{"compound": "TiN", "space_group": "Fm-3m", "system": "in tension along [100], other stresses relaxed", "method": "PBEsol", "true stress at 1% elongation [GPa]": 5.83, "true stress at 2.5% elongation [GPa]": 13.2, "true stress at 5% elongation [GPa]": 22.7, "true stress at 7.5% elongation [GPa]": 29.6}
{"compound": "H2 adsorbed on Rh(111) with an I precoverage of 6.0 nm⁻²", "system": "slab area 1.01 × 10⁻¹⁴ cm² per cell", "method": "rev-vdW-DF2", "remark": "this method missed its lab check on clean surfaces; it may split as it lands", "ΔΔE_ads vs. clean surface (positive = weaker binding) [eV]": 0.19}
{"compound": "a-Si3N4 slab terminated by NH2 (4.3 nm⁻²) and NH (4.3 nm⁻²)", "system": "(2,4-dimethylpentadienyl)(ethylcyclopentadienyl)ruthenium adsorbed on a full inhibitor layer of acetic acid (bound by AcOH + NH2* → C2H3O2* + NH3; 4.3 per nm²), 1.16 nm² of surface per supercell", "method": "transition-state theory on r2SCAN+rVV10", "remark": "not checked against measurements; one patch of a glass that a learned potential made; the slab has a lower form; with estimated vibrations", "activation energy for molecular desorption from the Arrhenius equation at 250 °C [eV]": 0.84, "log10(ν_des / s⁻¹) for desorption of the intact molecule at 250 °C": 18.9, "log10 of the rate constant for non-dissociative desorption in s⁻¹ at 150 °C": 8.8, "log10 of the rate constant for non-dissociative desorption in s⁻¹ at 250 °C": 10.8, "log10 of the rate constant for non-dissociative desorption in s⁻¹ at 350 °C": 12.1}
{"compound": "HCHO on mono-H-terminated Si(100)-(2×1), both dimer atoms carrying one H each", "system": "coverage 0.85 per nm², reacted: CH3O (with H from the surface, on Si)", "method": "RPBE-D3//r2SCAN+rVV10", "remark": "not checked against measurements; other products may be lower", "ΔE_ads, reactive, from the gas phase (exothermic < 0) [eV]": -1.72}
{"compound": "the gas-phase reaction GeMe(NH2)3 → Ge(NH2)3 + Me", "method": "a collision-limit estimate on r2SCAN-D4//PBE0-D3(BJ)", "remark": "not checked against measurements", "upper bound on log10(k∞/s⁻¹) at 200 °C": -13.9, "upper bound on log10(k∞/s⁻¹) at 300 °C": -8.3, "upper bound on log10(k∞/s⁻¹) at 400 °C": -4.4}
{"compound": "the reaction MoCl5* → MoCl4* + Cl* on Mo(110) precovered with 8.0 Cl per nm²", "system": "1.12 nm² cell", "method": "rev-vdW-DF2", "remark": "this method missed its lab check on clean surfaces' barriers; the layer rearranges into a higher form than its reference, and a lower one may exist; an adsorbed state may be short-lived; the barrier may be too high, as the path starts above the reactants' lowest state; the barrier may be too low, as DFT didn't follow the whole path", "forward barrier Ea,fwd, referenced to the adsorbed reactant [eV]": 0.53, "transition-state energy relative to the separately adsorbed products [eV]": 1.10}
{"compound": "bixbyite In2O3", "system": "lanthanum substituting for indium (La_In), In position of site symmetry C2, charge state 0", "method": "r2SCAN", "La displacement from the ideal lattice site [Å]": 0.04}
{"compound": "rock salt AlN with Hf on 18.8% of the cation sites and compensating vacancies on 6.25% of the cation sites", "system": "stress-free, one quasi-random Al36Hf9N48 cell", "method": "r2SCAN", "remark": "the same calculation in r2SCAN+rVV10 missed its lab check", "energy above the wurtzite phase [meV per formula unit]": 193.0}
{"compound": "polar dissociation of an isolated GeF(OH) molecule to GeF⁺ and OH⁻ by electron impact", "method": "PBE0-D3(BJ)//ωB97X-D3(BJ)", "remark": "not checked against measurements", "reaction threshold energy from thermochemistry at 0 K [eV]": 10.48}
{"compound": "RuSi", "space_group": "Pm-3m, No. 221", "system": "isolated 0.41 nm thick (110) slab, 2-layer slab at 300 K, current in the [1-10] direction", "method": "r2SCAN", "remark": "not checked against measurements", "width-normalized ballistic conductance [G₀/nm]": 5.40, "ballistic conductance per unit cross-sectional area [×10¹⁵ S/m²]": 1.01, "area-normalized ballistic conductance relative to bulk": 2.36, "σ/σ_bulk (same constant τ)": 1.21}
{"compound": "melt-quenched amorphous InGaZnO4 (quench rate 270 K/ps)", "system": "H atom (of a hydroxyl; nearest O at 0.970 and 2.08 Å; its O has In at 2.14 Å (which has 6 O), In at 2.45 Å (6 O)) at interstitial H (charge -1; as a hydroxyl; nearest metals Zn at 2.5 Å, In at 2.7 Å, Ga at 2.9 Å, In at 3.0 Å and In at 3.0 Å)", "method": "LAK on r2SCAN geometries", "remark": "such values missed their lab check, which had only other elements; a learned potential made the glass; it may ionize in a larger cell; metals trap two of the electrons, and in HSE06 such forms are almost never as stable as charge +1", "²H quadrupolar coupling constant (C_Q) [MHz]": 0.281, "electric field gradient asymmetry parameter": 0.03}
{"compound": "aqueous oxidation of the Si-Si bond of Si(SiH3)(NH2)(OH)-SiH3 (a cluster model of silicon with nitrogen) by peracetic acid", "system": "3 additional explicit water molecules, 1 M etchant, stepwise oxidation", "method": "PBE0-D3(BJ)/SMD//B3LYP-D4", "remark": "this method missed its lab check; the change with temperature is unreliable", "log10 k (Eyring, per bond, k in s⁻¹, 80 °C, 1 M etchant)": 5.1}